Calculated properties

With r²SCAN, we obtain for Mn2Au (space group I4/mmm, no. 139) an average on-site force constant of Mn of 109 N/m and an average on-site force constant of Au of 116 N/m.
With r²SCAN, we obtain for Rb4MgCdPb2 (space group C2/m, no. 12) an average on-site force constant of Rb of 17 N/m, an average on-site force constant of Mg of 47 N/m, an average on-site force constant of Cd of 49 N/m and an average on-site force constant of Pb of 54 N/m.